Computed values

| formula | case | functional | remark | result |
|---|---|---|---|---|
| gaseous MoO(Me-amd)2 | name: bis(N,N'-dimethylacetamidinato)oxomolybdenum | G0W0@ωB97X-D3(BJ)//ωB97X-D3(BJ) | not checked against measurements | binding energy of the occupied level numbered 1 from the HOMO, degenerate sets counted once 5.8 eV; binding energy of the occupied level numbered 2 from the HOMO, degenerate sets counted once 7.8 eV; binding energy of the occupied level numbered 3 from the HOMO, degenerate sets counted once 8.3 eV; binding energy of the occupied level numbered 4 from the HOMO, degenerate sets counted once 9.7 eV; binding energy of the occupied level numbered 5 from the HOMO, degenerate sets counted once 10.5 eV; binding energy of the occupied level numbered 6 from the HOMO, degenerate sets counted once 10.8 eV |
| gaseous PHCl | name: chlorohydridophosphorus | G0W0@ωB97X-D3(BJ)//ωB97X-D3(BJ) | not checked against measurements | binding energy of the occupied level numbered 1 from the HOMO, degenerate sets counted once 9.3 eV; binding energy of the occupied level numbered 2 from the HOMO, degenerate sets counted once 10.9 eV; binding energy of the occupied level numbered 3 from the HOMO, degenerate sets counted once 11.2 eV; binding energy of the occupied level numbered 4 from the HOMO, degenerate sets counted once 12.6 eV; binding energy of the occupied level numbered 5 from the HOMO, degenerate sets counted once 13.1 eV; binding energy of the occupied level numbered 6 from the HOMO, degenerate sets counted once 13.3 eV |
| gaseous YPhCl2 | name: dichloro(phenyl)yttrium | G0W0@ωB97X-D3(BJ)//ωB97X-D3(BJ) | not checked against measurements | binding energy of the occupied level numbered 1 from the HOMO, degenerate sets counted once 9.5 eV; binding energy of the occupied level numbered 2 from the HOMO, degenerate sets counted once 9.5 eV; binding energy of the occupied level numbered 3 from the HOMO, degenerate sets counted once 9.8 eV; binding energy of the occupied level numbered 4 from the HOMO, degenerate sets counted once 11.3 eV; binding energy of the occupied level numbered 5 from the HOMO, degenerate sets counted once 11.5 eV; binding energy of the occupied level numbered 6 from the HOMO, degenerate sets counted once 11.9 eV |
| gaseous MoHCl4 | name: tetrachlorohydridomolybdenum | G0W0@ωB97X-D3(BJ)//ωB97X-D3(BJ) | not checked against measurements | binding energy of the occupied level numbered 1 from the HOMO, degenerate sets counted once 9.1 eV; binding energy of the occupied level numbered 2 from the HOMO, degenerate sets counted once 10.8 eV; binding energy of the occupied level numbered 3 from the HOMO, degenerate sets counted once 11.7 eV; binding energy of the occupied level numbered 4 from the HOMO, degenerate sets counted once 11.9 eV; binding energy of the occupied level numbered 5 from the HOMO, degenerate sets counted once 12.8 eV; binding energy of the occupied level numbered 6 from the HOMO, degenerate sets counted once 12.9 eV |
| gaseous S(OH) | name: hydroxosulfur | G0W0@ωB97X-D3(BJ)//ωB97X-D3(BJ) | not checked against measurements | binding energy of the occupied level numbered 1 from the HOMO, degenerate sets counted once 9.6 eV; binding energy of the occupied level numbered 2 from the HOMO, degenerate sets counted once 10.0 eV; binding energy of the occupied level numbered 3 from the HOMO, degenerate sets counted once 10.4 eV; binding energy of the occupied level numbered 4 from the HOMO, degenerate sets counted once 13.9 eV; binding energy of the occupied level numbered 5 from the HOMO, degenerate sets counted once 14.8 eV; binding energy of the occupied level numbered 6 from the HOMO, degenerate sets counted once 15.2 eV |
| gaseous SeH(OSiMe3) | name: hydrido(trimethylsiloxo)selenium | G0W0@ωB97X-D3(BJ)//ωB97X-D3(BJ) | - | binding energy of the occupied level numbered 1 from the HOMO, degenerate sets counted once 8.9 eV; binding energy of the occupied level numbered 2 from the HOMO, degenerate sets counted once 10.5 eV; binding energy of the occupied level numbered 3 from the HOMO, degenerate sets counted once 10.9 eV; binding energy of the occupied level numbered 4 from the HOMO, degenerate sets counted once 11.8 eV; binding energy of the occupied level numbered 5 from the HOMO, degenerate sets counted once 13.0 eV; binding energy of the occupied level numbered 6 from the HOMO, degenerate sets counted once 13.3 eV |
| gaseous AlMe2(OPh) | name: dimethyl(phenoxo)aluminium | G0W0@ωB97X-D3(BJ)//ωB97X-D3(BJ) | - | binding energy of the occupied level numbered 1 from the HOMO, degenerate sets counted once 8.3 eV |
| gaseous As(SMe)3 | name: tris(methanethiolato)arsine | G0W0@ωB97X-D3(BJ)//ωB97X-D3(BJ) | - | binding energy of the occupied level numbered 1 from the HOMO, degenerate sets counted once 8.6 eV; binding energy of the occupied level numbered 2 from the HOMO, degenerate sets counted once 8.8 eV; binding energy of the occupied level numbered 3 from the HOMO, degenerate sets counted once 9.1 eV; binding energy of the occupied level numbered 4 from the HOMO, degenerate sets counted once 10.0 eV; binding energy of the occupied level numbered 5 from the HOMO, degenerate sets counted once 11.1 eV; binding energy of the occupied level numbered 6 from the HOMO, degenerate sets counted once 11.3 eV |
| gaseous AlF3(PMe3) | name: trifluoro(trimethylphosphine)aluminium | G0W0@ωB97X-D3(BJ)//ωB97X-D3(BJ) | - | binding energy of the occupied level numbered 1 from the HOMO, degenerate sets counted once 11.0 eV |
| gaseous WPhCl5 | name: pentachloro(phenyl)tungsten | G0W0@ωB97X-D3(BJ)//ωB97X-D3(BJ) | not checked against measurements | binding energy of the occupied level numbered 1 from the HOMO, degenerate sets counted once 9.2 eV; binding energy of the occupied level numbered 2 from the HOMO, degenerate sets counted once 9.5 eV; binding energy of the occupied level numbered 3 from the HOMO, degenerate sets counted once 10.4 eV; binding energy of the occupied level numbered 4 from the HOMO, degenerate sets counted once 11.0 eV; binding energy of the occupied level numbered 5 from the HOMO, degenerate sets counted once 11.7 eV; binding energy of the occupied level numbered 6 from the HOMO, degenerate sets counted once 12.2 eV |
| gaseous Fe(CO)3(PH3) | name: tricarbonyl(phosphine)iron | G0W0@ωB97X-D3(BJ)//ωB97X-D3(BJ) | not checked against measurements; a ground state's spin is unsure | binding energy of the occupied level numbered 1 from the HOMO, degenerate sets counted once 7.1 eV; binding energy of the occupied level numbered 2 from the HOMO, degenerate sets counted once 7.4 eV; binding energy of the occupied level numbered 3 from the HOMO, degenerate sets counted once 7.8 eV; binding energy of the occupied level numbered 4 from the HOMO, degenerate sets counted once 8.1 eV; binding energy of the occupied level numbered 5 from the HOMO, degenerate sets counted once 8.6 eV; binding energy of the occupied level numbered 6 from the HOMO, degenerate sets counted once 11.9 eV |
| gaseous (COF)2 | name: oxalyl fluoride | G0W0@ωB97X-D3(BJ)//ωB97X-D3(BJ) | - | binding energy of the occupied level numbered 1 from the HOMO, degenerate sets counted once 12.7 eV; binding energy of the occupied level numbered 2 from the HOMO, degenerate sets counted once 14.5 eV; binding energy of the occupied level numbered 3 from the HOMO, degenerate sets counted once 15.0 eV; binding energy of the occupied level numbered 4 from the HOMO, degenerate sets counted once 15.3 eV; binding energy of the occupied level numbered 5 from the HOMO, degenerate sets counted once 15.8 eV; binding energy of the occupied level numbered 6 from the HOMO, degenerate sets counted once 17.3 eV |
| gaseous TiF4(AsH3) | name: (arsine)tetrafluorotitanium | G0W0@ωB97X-D3(BJ)//ωB97X-D3(BJ) | not checked against measurements | binding energy of the occupied level numbered 1 from the HOMO, degenerate sets counted once 11.3 eV; binding energy of the occupied level numbered 2 from the HOMO, degenerate sets counted once 14.2 eV; binding energy of the occupied level numbered 3 from the HOMO, degenerate sets counted once 14.7 eV; binding energy of the occupied level numbered 4 from the HOMO, degenerate sets counted once 15.4 eV; binding energy of the occupied level numbered 5 from the HOMO, degenerate sets counted once 16.0 eV; binding energy of the occupied level numbered 6 from the HOMO, degenerate sets counted once 16.4 eV |
| gaseous MoOI2 | name: diiodooxomolybdenum | G0W0@ωB97X-D3(BJ)//ωB97X-D3(BJ) | not checked against measurements | binding energy of the occupied level numbered 1 from the HOMO, degenerate sets counted once 8.8 eV; binding energy of the occupied level numbered 2 from the HOMO, degenerate sets counted once 9.7 eV; binding energy of the occupied level numbered 3 from the HOMO, degenerate sets counted once 10.0 eV; binding energy of the occupied level numbered 4 from the HOMO, degenerate sets counted once 10.3 eV; binding energy of the occupied level numbered 5 from the HOMO, degenerate sets counted once 10.5 eV; binding energy of the occupied level numbered 6 from the HOMO, degenerate sets counted once 10.6 eV |
| gaseous La(NH2)(OiPr)2 | name: amidodiisopropoxolanthanum | G0W0@ωB97X-D3(BJ)//ωB97X-D3(BJ) | not checked against measurements | binding energy of the occupied level numbered 1 from the HOMO, degenerate sets counted once 8.5 eV; binding energy of the occupied level numbered 2 from the HOMO, degenerate sets counted once 9.2 eV; binding energy of the occupied level numbered 3 from the HOMO, degenerate sets counted once 9.4 eV; binding energy of the occupied level numbered 4 from the HOMO, degenerate sets counted once 9.6 eV; binding energy of the occupied level numbered 5 from the HOMO, degenerate sets counted once 11.1 eV; binding energy of the occupied level numbered 6 from the HOMO, degenerate sets counted once 12.4 eV |
| gaseous WCl5(NH2) | name: amidopentachlorotungsten | G0W0@ωB97X-D3(BJ)//ωB97X-D3(BJ) | not checked against measurements | binding energy of the occupied level numbered 1 from the HOMO, degenerate sets counted once 10.5 eV; binding energy of the occupied level numbered 2 from the HOMO, degenerate sets counted once 11.0 eV; binding energy of the occupied level numbered 3 from the HOMO, degenerate sets counted once 11.2 eV; binding energy of the occupied level numbered 4 from the HOMO, degenerate sets counted once 11.3 eV; binding energy of the occupied level numbered 5 from the HOMO, degenerate sets counted once 11.6 eV; binding energy of the occupied level numbered 6 from the HOMO, degenerate sets counted once 12.0 eV |